DFT results

When the recoil ejection of H2O from the surface of 4.9 nm⁻² single-silanol α-cristobalite SiO2(101) modified by 1.2 nm⁻² HF (H2O launched outward along the normal with 0.8522 eV, all its atoms at one velocity, no covalent anchoring, H sitting 0.12 Å lower than the highest atom, cell area 1.63 nm², 0 K, one run) is calculated with r2SCAN molecular dynamics (remark: may be off, as the trajectory didn't conserve energy well), the maximum atomic displacement in the slab as the H2O clears the surface is 0.28 angstrom.